Simulation summary

HSE06-D3(BJ) on r2SCAN+rVV10 geometries run on a bilayer of GaSe-type GaInS2 (S-Ga-In-S from the bottom) in AbbA CbbC stacking, sites lettered from the bottom, anions in capitals (remark: not checked against measurements) finished: potential step (top vacuum minus bottom vacuum) = -836.8 mV
HSE06-D3(BJ) on r2SCAN+rVV10 geometries run on PtSe2-supported PtSSe layer (Se-Pt-S upward) in AbC CaB registry, sites lettered from the bottom, anions in capitals, strained to a common lattice (remark: not checked against measurements) finished: potential step (top vacuum minus bottom vacuum) = -758.2 mV
HSE06-D3(BJ) on r2SCAN+rVV10 geometries run on bilayer GaSe-type In2SeTe, AbbA BccB stacking, top layer flipped relative to the bottom one so that Te faces Te, top layer Te-In-In-Se from the bottom, sites lettered from the bottom, anions in capitals (remark: not checked against measurements) finished: potential step (top vacuum minus bottom vacuum) = -28.3 mV
optB86b-vdW run on HfSSe over HfSe2 (Se, Hf and S planes from the bottom up) at the AbC AcB/AbC BaC midpoint stacking, sites lettered from the bottom, anions in capitals, strained to a common lattice (remark: not checked against measurements) finished: potential step (top vacuum minus bottom vacuum) = 29.6 mV
HSE06-D3(BJ) on r2SCAN+rVV10 geometries run on HfSSe on HfS2 with the S plane at the interface (S-Hf-Se upward), midway between AbC AbC and AbC BcA stacking, sites lettered from the bottom, anions in capitals, strained to a common lattice (remark: not checked against measurements) finished: potential step (top vacuum minus bottom vacuum) = -29.5 mV
optB86b-vdW run on antiparallel bilayer of CdI2-type ZnBr2 on ZrSe2 in AbC CbA stacking, sites lettered from the bottom, anions in capitals, strained to a common lattice (remark: not checked against measurements) finished: potential step (top vacuum minus bottom vacuum) = 130.7 mV
rev-vdW-DF2 run on antiparallel bilayer of H-WTe2 on ZrS2 in AbC AcA stacking, sites lettered from the bottom, anions in capitals, strained to a common lattice (remark: not checked against measurements; rough, as the gap is nearly or fully closed) finished: potential step (top vacuum minus bottom vacuum) = 550.0 mV, interlayer shear mode (SM) frequency for rigid layers = 19.3 cm-1, rigid-layer LBM frequency = 35.1 cm-1
optB86b-vdW run on bilayer of boron phosphide on WSSe (S-W-Se from the bottom) midway between AbA Bc and AbA Ca stacking, sites lettered from the bottom, anions in capitals, strained to a common lattice (remark: not checked against measurements) finished: potential step (top vacuum minus bottom vacuum) = 818.0 mV
HSE06-D3(BJ) on r2SCAN+rVV10 geometries run on a bilayer of GaSe-type GaInSe2 (Se-Ga-In-Se from the bottom) on SnSe2 in AbC AbbA stacking, sites lettered from the bottom, anions in capitals, strained to a common lattice (remark: not checked against measurements) finished: potential step (top vacuum minus bottom vacuum) = -237.8 mV
DFT-LDA run on a 3-layer stack of α-In2Se3-type In2S3 (fourfold side up) in AcBbA BaCcB CbAaC stacking, sites lettered from the bottom, anions in capitals (remark: not checked against measurements; rough, as the gap is nearly or fully closed) finished: potential step (top vacuum minus bottom vacuum) = 2925.8 mV, out-of-plane 2D polarization (positive upward) = 25.906 pC/m
rev-vdW-DF2 run on bilayer of BiTeBr (Te-Bi-Br from the bottom) in AbC BcA stacking, sites lettered from the bottom, anions in capitals (remark: not checked against measurements) finished: potential step (top vacuum minus bottom vacuum) = -1544.6 mV, interlayer shear mode (SM) frequency for rigid layers = 10.9 cm-1, rigid-layer LBM frequency = 22.0 cm-1
HSE06-D3(BJ) on r2SCAN+rVV10 geometries run on bilayer of GaSe-type GaInS2 (S-Ga-In-S from the bottom) on SnSe2 midway between AbC AbbA and AbC BccB stacking, sites lettered from the bottom, anions in capitals, strained to a common lattice (remark: not checked against measurements) finished: potential step (top vacuum minus bottom vacuum) = -341.9 mV